Simulation summary

Crystal & Space group & Method & Result \\
\hline
YOBr & P4/nmm & PBEsol & highest Gamma-point phonon wavenumber of the calculated cell 613.1 cm⁻¹ \\
RhPt$_{2}$Cd & C2/m & MACE-MPA-0 (machine-learned potential) & highest Gamma-point phonon wavenumber of the calculated cell 202.3 cm⁻¹ \\
Na$_{2}$BaSrAs$_{2}$ & P$\bar{4}$m2 & PBEsol & highest Gamma-point phonon wavenumber of the calculated cell 176.7 cm⁻¹; mixing enthalpy with respect to F$\bar{4}$3m NaSrAs and F$\bar{4}$3m NaBaAs 5.201 meV atom⁻¹ \\
SrIrCd$_{2}$ & Cm & MACE-MPA-0 (machine-learned potential) & highest Gamma-point phonon wavenumber of the calculated cell 163.4 cm⁻¹ \\